Compound  Functional  Theoretical bandgap energy [eV]
monoclinic fergusonite LuNbO₄  DD-RSH-CAM  6.4